At the r2SCAN with HSE06 band edges level, a Ni atom occupying a W lattice site (NiW) in La2WO6 in Pmn2_1 (site 4b at 0.17 0.73 0.99) (remark: further charges may be stable) shows an emission FWHM at 300 K for electron capture in charge state 0 of 0.60 eV.
According to HSE, interstitial Co in B-Ta2O5 in C2/c (remark: further charges may be stable) has an emission bandwidth at 300 K for hole capture by a center of charge +1 of 0.68 eV.